Computed values

r2SCAN on r2SCAN+rVV10 geometries predicts that a slab model of the orthorhombic Pca21 ZrO2 (010) surface (free-standing, 6 cation layers) (polar axis c, 2×1 cell, bare, doped with 1 Si for Zr per 54 Å² cell, dopants in the middle layers) (remark: not checked against measurements) has a solution energy (taking up α-cristobalite and giving off monoclinic ZrO2) of 0.800 eV per Si and a magnitude of the change on doping in the vacuum-level step of 0.09 eV.